Formula	Symmetry	Theory	Volume [Å³ per atom]
LaAuPt₂	Cmcm	PET-MAD-S 1.6 (machine-learned potential)	20.9
RhNbO₄	P2/c	r2SCAN meta-GGA	11.0